Calculated properties

[EAM (force field)] Pt3Pd in P63/mmc, (0001) surface, 9.3 Å film: γ_surf = 2.01 J m-2
[MS-PBEl] Ni3Si4 in C2/m, #12, (0 0 1)-oriented surface, 17.9-Å-thick slab (remark: doubtful: it includes the strain energy of another functional's geometry): γ_surf = 1.72 J m-2